Within WC, W in Im-3m, no. 229 is found to have an elastic stiffness c44 of 149.8 GPa, an isotropic Poisson ratio (VRH) of 0.293, a longitudinal wave speed cL in a polycrystal of 5.226 km/s, a shear sound speed (polycrystalline) of 2.828 km/s and a θD from elastic constants of 374.8 K. As measured, W (Im-3m) has a C44 of 151.4 GPa (single crystal), a Poisson's ratio of 0.278 (isotropic-solid value), a longitudinal speed of sound of 5180 m/s (298 K, annealed), a transverse speed of sound of 2.88 km/s and a Debye temperature of 310 K (3-layer polytype, calorimetric, Debye curve fitted where Cm = half of 3R).
Within PBE, a two-dimensional structure of iron telluride FeTe is found to have a vacuum work function of 4.24 eV.
Ta2W2C3N in Fmm2, no. 42 was studied in PBEsol, where its calculated E_gap equals 0.00 eV.
alpha-ThSi2-type LaSi2 in I41/amd (+4.5% shear strain between [110] and [001]) was studied in r2SCAN, where its DOS within ~0.2 eV of EF equals 0.430 states/eV per atom, its total energy per atom referenced to zero strain equals 6.465 meV/atom and its shear stress equals 2.032 GPa.
rock-salt NaBr in Fm-3m, no. 225 was studied in HSE06@PBE, where its calculated min. direct gap equals 5.313 eV. Experimentally, it has a band gap of 7.5 eV (NaCl structure, approximate value).
Within rev-vdW-DF2, the titanium molybdenum sulfide TiMoS4 in P-6m2, no. 187 (-1.5% uniaxial strain along [1-100]) is found to have a lattice parameter along the a axis of 3.206 Å, a unit-cell edge length c of 12.13 Å, a mass density of 4.141 g cm⁻³, an average distance from each atom to its closest neighbor of 2.409 Å, a shortest bond length from S to its first coordination sphere of 2.407 Å and a maximum first-shell S–neighbour separation r_max of 2.425 Å.
the nickel chromium selenide NiCr2Se4 in Fd-3m, no. 227 was studied in PET-OMat-S (machine-learned potential), where its lowest optical phonon frequency at Γ (imaginary shown as negative) equals 86.88 cm⁻¹.
AlNbO4 in P-4m2 (at 2 GPa) was studied in PBE (remark: doubtful), where its CBM effective mass equals 0.73 m_0.